Simulation summary

| formula | symmetry | method | average surface energy γ_avg of the Wulff particle [J m⁻²] | relative area of the most exposed facet family in the Wulff construction [%] | ECS flatness | Wulff shape elongation |
|---|---|---|---|---|---|---|
| Pt3Sc2Te3 | Imm2, #44 | r2SCAN | 0.81 | 22 | 1.1 | 1.06 |